Within DFT (r2SCAN), an O atom (bonded to 4 Zn; 3.14 Å from the defect) at interstitial H (charge -1; as H on metal; nearest metals Zn at 1.6 Å, Zn at 1.8 Å, In at 2.2 Å, Zn at 2.6 Å and Zn at 3.4 Å) in In-Zn-O in the amorphous phase (In:Zn at. ratio 1:3) (remark: not checked against measurements; a learned potential made the glass; usually not the lowest form at this charge; includes a lasting rearrangement of the glass; without the cell's charged background, about 0.2 eV higher per unit of positive charge; with the core hole its sign may differ) is found to have an initial-state O 1s binding-energy shift (relative to its element's mean in the defect-free film) of 0.26 eV and an initial-state O 1s binding-energy shift (relative to the same atom without the defect) of 0.28 eV.
Within PBE0-D3(BJ)//ωB97X-D3(BJ), the gas-phase dissociative ionization e⁻ + SiF3(NHMe) → SiF2(NHMe) + F⁺ + 2 e⁻ (remark: not checked against measurements) is found to have a thermochemical threshold energy at 0 K of 24.17 eV.
a Si dangling bond (backed by two Si and one O) with added F near the interface of HfO2/nitrided SiO2 on Si(001) (0.4 Å into the Si from interface 4, the lower (001) face of Si against SiO2) was studied in hybrid DFT (HSE06) (remark: one site in one model; the site was built around H, so may be tight; a lower structure may be missing; not checked against measurements), where its binding energy (positive if bound) relative to a free F atom (charge 0 before and after) equals 6.19 eV, its binding energy (positive if bound) relative to a free F atom (Fermi level at the VBM of Si) equals 5.95 eV, its binding energy (positive if bound) relative to a free F atom (Fermi level at mid-gap of Si) equals 6.19 eV and its binding energy (positive if bound) relative to a free F atom (Fermi level at the CBM of Si) equals 6.15 eV.
the gas-phase reaction Ti(OMe)3(OtBu) → Ti(OMe)3 + OtBu was studied in a collision-limit estimate on ωB97M(2)//PBE0-D3(BJ) (remark: not checked against measurements), where its log10 of an upper bound on the high-pressure rate constant in s⁻¹ (200 °C) equals -23.7, its log10 of an upper bound on the high-pressure rate constant in s⁻¹ (300 °C) equals -15.8 and its log10 of an upper bound on the high-pressure rate constant in s⁻¹ (400 °C) equals -10.2.
Within DFT (r2SCAN), a Zn atom (bonded to 3 O; to 4 O without the defect; 3.18 Å from the defect) at an O vacancy (charge +2; the missing O was bonded to 2 In and 1 Ga; nearest metals In at 2.2 Å, Ga at 2.9 Å, Zn at 3.2 Å, In at 3.4 Å and Ga at 3.8 Å) in amorphous In-Ga-Zn oxide (In:Ga:Zn = 2:1:1) (remark: not checked against measurements; a learned potential made the glass; without the cell's charged background, about 0.2 eV higher per unit of positive charge; with the core hole its sign may differ) is found to have an initial-state Zn 1s binding-energy shift (relative to its element's mean in the defect-free film) of 0.55 eV and an initial-state Zn 1s binding-energy shift (relative to the same atom without the defect) of 0.42 eV.
Within r2SCAN+rVV10, bare m-HfO2(-111) with adsorbed GeH4 (coverage 0.76 per nm², intact) is found to have a deformation energy of the surface of 0.03 eV, a deformation energy of the adsorbate of 0.01 eV, an interaction energy of the deformed adsorbate and surface of -0.52 eV, a nonlocal dispersion term of the adsorption energy of -0.22 eV, a zero-point energy change on adsorption of 0.05 eV and a highest harmonic wavenumber of the adsorbate of 2202 cm-1.
Within binary-encounter-Bethe (BEB) theory on Hartree-Fock orbitals with an ωB97M-V threshold, gaseous Ru(O)H (name: hydridooxoruthenium) (remark: not checked against measurements; Hartree-Fock's electronic state may differ from DFT's) is found to have a total electron-impact ionization cross section at 10 eV of 0.0896 Å², a total electron-impact ionization cross section at 12 eV of 0.320 Å², a total electron-impact ionization cross section at 15 eV of 1.05 Å², a total electron-impact ionization cross section at 20 eV of 2.52 Å², a total electron-impact ionization cross section at 30 eV of 4.51 Å² and a total electron-impact ionization cross section at 50 eV of 6.12 Å².
the Si-Si cleavage reaction between F⁻(aq) and the SiH2(OH)-SiH2OH cluster model of silicon (3 further explicit waters, etchant at 1 mol/L, an alternative to the lowest path found, associative path) was studied in ωB97M-V/C-PCM//B3LYP-D4 (remark: this method missed its lab check), where its Gibbs energy barrier at 25 °C (largest rise from the reactants or any minimum reached first) equals 56.9 kJ/mol.
Within r2SCAN+rVV10//rev-vdW-DF2, the reaction Mo(PhMe)* + O* → Mo(cyclo[C(CH2)CHCHCHCHCH])* + OH* on Mo(110) (remark: this method puts whole depositions too far uphill) is found to have a reaction energy (each species adsorbed separately) of 0.29 eV.
Randomly placed Au vacancies in AuAl (P21/m) (6.0 per 100 lattice sites, or 12% of the Au sites, atoms at rest, averaged over directions) was studied in r2SCAN + Kubo-Greenwood on PBEsol geometries (remark: not checked against measurements; the perfect host distorts too; a cell changed shape, which a film might not allow), where its residual resistivity equals 40.2 μΩ cm and its residual resistivity per defect concentration equals 6.7 μΩ cm per % of sites.
Within rev-vdW-DF2, W in place of one Si atom 5.1 Å below the Si-terminated C49-TiSi2(021) surface (axes a < c < b) (remark: this method missed its lab check on pure metals; the real surface would probably be partly covered by its own adatoms) is found to have a substitution energy (W taken from solid W, Si returned to solid Si) of 2.58 eV.
Within harmonic transition-state theory on r2SCAN+rVV10//rev-vdW-DF2, the reaction Hacac* → acac* + H* on Al-terminated RuAl(100) (Hacac: acetylacetone (enol), acac: acetylacetonate) (remark: the same calculation in rev-vdW-DF2 missed its lab check on barriers) is found to have a log10 of the forward rate constant in s⁻¹ (200 °C) of 1.6, a log10 of the forward rate constant in s⁻¹ (300 °C) of 3.6, a log10 of the forward rate constant in s⁻¹ (400 °C) of 5.0, a log10 of the backward rate constant in s⁻¹ (300 °C, per site at unit coverages) of 3.7 and a log10 of the reaction probability per collision from the gas (300 °C) of 0.0.
Within HSE06 ΔSCF on r2SCAN geometries, an O atom (neighbours In at 2.09 Å (which has 5 O), In at 2.17 Å (5 O), In at 2.19 Å (5 O); 2.44 Å from the defect) at an O vacancy (charge +2; the missing O was bonded to 4 In; nearest metals In at 2.3 Å, In at 2.4 Å, In at 2.5 Å, In at 2.6 Å and In at 3.6 Å) in non-crystalline In–Ga–Zn oxide with [In]:[Ga]:[Zn] = 3:1:1 (remark: not checked against measurements; a learned potential made the glass; without the cell's charged background, about 0.2 eV higher per unit of positive charge) is found to have a core-level O 1s binding-energy shift (relative to its element's mean in the defect-free film) of 0.25 eV.
a neutral Se atom interacting with a neutral Sr atom in vacuum (lowest electronic state found, classical scattering by the repulsive part of the potential, by centre-of-mass energy) was studied in scalar-relativistic ωB97M-V (remark: not checked against measurements), where its momentum-transfer cross section (at 100 eV) equals 4.77 Å², its momentum-transfer cross section (at 300 eV) equals 2.85 Å², its momentum-transfer cross section (at 1000 eV) equals 1.49 Å² and its momentum-transfer cross section (at 3000 eV) equals 0.785 Å².
Within DFT-PBEsol, tetragonal (P42/nmc) Hf0.5Zr0.5O2 with Ca on 3.12% of the cation sites and compensating vacancies on 1.56% of the O sites (clamped to the polar phase's (111) plane at +2% biaxial strain, in its own lowest orientation, one quasi-random Zr16Hf15CaO63 cell) (remark: not checked against measurements; the tetragonal cell is distorted, and is tetragonal only on average) is found to have a mean optical permittivity of 5.25.
gaseous MoMe(CO)2⁺ (cation of: dicarbonyl(methyl)molybdenum) was studied in ωB97M-V//ωB97X-D3(BJ), where its ground-state spin multiplicity equals 3.
Within r2SCAN+rVV10, the etch step *NbOCl2 + *Cl → NbOCl3(g) (the Nb is an adatom, and takes Cl from the terrace) on Nb(110) with 3.3×10¹⁴ cm⁻² Cl adsorbed on the terrace (1.23 nm² cell) (remark: the initial surface has a lower form) is found to have a zero-point correction to the reaction energy (to the separated products) of 0.00 eV.
the gas-phase reaction ZrCl3(NiPr2) → ZrCl3 + NiPr2 was studied in a collision-limit estimate on ωB97M(2)//PBE0-D3(BJ) (remark: not checked against measurements), where its log10 of an upper bound on the high-pressure rate constant in s⁻¹ (200 °C) equals -23.1, its log10 of an upper bound on the high-pressure rate constant in s⁻¹ (300 °C) equals -15.6 and its log10 of an upper bound on the high-pressure rate constant in s⁻¹ (400 °C) equals -10.3.
Within HSE06 + Boltzmann transport with a constant mean free path, BaMg2Si2 (I4/mmm, no. 139) (r2SCAN structure) (remark: the same calculation in r2SCAN missed its lab check) is found to have an apparent carrier density from the size of the mean Hall coefficient at 295 K of 0.318 ×10²² cm⁻³ and a Hall mobility at 295 K per nm of mean free path of 2.67 cm²/(V s).
Within r2SCAN ΔSCF on r2SCAN+rVV10 geometries, an Al atom (bonded to 2 C and Cl, and to N of the surface) of intact adsorbed AlMe2Cl on Si3N4(0001) (β phase, NH2: 6.0 nm⁻², NH: 6.0 nm⁻²) (coverage 0.67 per nm²) (remark: not checked against measurements) is found to have a core-level Al 2p3/2 binding-energy shift (relative to Al bonded to 2 C and Cl in gaseous AlMe2Cl) of -3.42 eV, an initial-state part of the Al 2p3/2 shift (relative to Al bonded to 2 C and Cl in gaseous AlMe2Cl) of -2.22 eV and a final-state (screening) part of the Al 2p3/2 shift (relative to Al bonded to 2 C and Cl in gaseous AlMe2Cl) of -1.20 eV.
Within PBE0-D3(BJ) on r2SCAN+rVV10 geometries, one N2 molecule in amorphous Al2O3 (at one cell's lowest site, centred 2.16 Å from the nearest atom of the undisturbed glass, closest contact N to O 2.36 Å) (remark: not checked against measurements; a learned potential made the glass; for the intact gas, which may also react with the glass) is found to have a solution energy (from the free gas, negative if bound) of 0.92 eV.
Within transition-state theory on optB88-vdW//r2SCAN+rVV10, tetraisopropoxohafnium adsorbed on a full inhibitor layer of acetic acid (bound by AcOH → C2H3O2* + ½ H2; 7.4 per nm²), less one molecule per cell, on bare (110) face of tungsten (1.48 nm² cell) (remark: not checked against measurements; with estimated vibrations) is found to have a log10 of the rate constant of molecular desorption in s⁻¹ (150 °C) of 9.0, a log10 of the rate constant of molecular desorption in s⁻¹ (250 °C) of 11.1 and a log10 of the rate constant of molecular desorption in s⁻¹ (350 °C) of 12.5.
LaCo2B2 (I4/mmm, no. 139) (r2SCAN structure) was studied in DFT (r2SCAN), where its mean Fermi velocity equals 4.39 ×10⁵ m/s.
the bond scission of adsorbed CH3CCHC(CH3)O that gives CH3CCH* and CH3CO* on the Si-terminated (111) surface of CoSi2 was studied in r2SCAN+rVV10//rev-vdW-DF2 (remark: the same calculation in rev-vdW-DF2 missed its lab check), where its activation barrier from the adsorbed reactant equals 0.37 eV.
Within r2SCAN+rVV10, SiMe3Cl adsorbed on Ru(0001), with a quarter layer of O in hcp hollows (2×2) (coverage 0.99 per nm², intact) (remark: at best metastable, as a reacted form is lower in r2SCAN+rVV10) is found to have a net Bader charge on the adsorbate of 0.07 e and a work function change on adsorption of -1.23 eV.
Ta at the Σ11 (113)[1-10] symmetric tilt grain boundary in fcc Rh (one solute atom per 0.84 nm²) was studied in DFT (r2SCAN) (remark: only its sign was checked against measurements), where its Rice-Wang change in the work of separation per solute atom (negative if embrittling) (solute left where the cleavage finds it) equals 0.03 eV and its change in the work of separation per area (solute left where the cleavage finds it) equals 0.01 J/m².
the gas-phase dissociation WMe5⁺ → WMe4⁺ + CH3 was studied in ωB97M-V//ωB97X-D3(BJ) (remark: not checked against measurements), where its dissociation energy at 0 K equals 1.71 eV.
The etch step (*O)3Si(NH2) + HF(g) + H2O(g) → (*O)2SiF(NH2) + *OH + H2O(g) (HF breaking the Si-O back bond, with H2O as the proton's relay) on hydroxylated (101) face of α-cristobalite (SiO2) bearing 4.9 Q³ silanols per nm² (1.63 nm² cell) was studied in HSE06-D3(BJ)//r2SCAN+rVV10 (remark: r2SCAN+rVV10 missed its lab check on barriers; a better way to the gas may need less), where its overall barrier (largest rise from any state to a later one, desorption included) equals 1.57 eV.
heavily Ga-doped Si3Ge (P-4m2) with 3.12% substitution on the Ge sublattice (3.8×10²⁰ cm⁻³) (ordered alloy, periodic array of neutral dopants, at the undoped r2SCAN lattice, no spin-orbit coupling) was studied in TASK on r2SCAN geometries (remark: not checked against measurements), where its Fermi level below the valence band edge equals 0.206 eV and its Fermi level below the conduction band edge equals 0.923 eV.
A substitutional carbon impurity at the sulfur site in 2H-WS2 was studied in hybrid DFT (HSE06), where its zero phonon line (electron capture at charge 0) equals 0.98 eV, its relaxation energy (electron capture at charge 0) equals 0.07 eV, its emission peak if radiative (electron capture at charge 0) equals 0.91 eV and its emission width at 300 K (electron capture at charge 0) equals 0.14 eV.
An O atom (bonded to 1 In, 1 Ga and 1 Zn; 3.68 Å from the defect) at interstitial H (charge -1; as H on metal; nearest metals In at 1.8 Å, Zn at 2.7 Å, Zn at 2.7 Å, Ga at 2.9 Å and Ga at 3.3 Å) in amorphous InGaZnO4 of low density (5.24 g/cm³) was studied in DFT (r2SCAN) (remark: such values missed their lab check; a learned potential made the glass; usually not the lowest form at this charge), where its quadrupole coupling C_Q of ¹⁷O equals 5.53 MHz and its field-gradient asymmetry η equals 0.55.
the gas-phase reaction Zr(NCO)(OMe)3 → Zr(OMe)3 + NCO was studied in r2SCAN-D4//PBE0-D3(BJ) (remark: not checked against measurements), where its bond dissociation enthalpy at 298 K equals 492.7 kJ/mol.